Calculated properties

Crystal; Symmetry; Theory; Lowest zone-centre optic mode frequency (negative when imaginary) [1/cm]
ScPt2In; P4/mmm; DFT (PBEsol); 89.50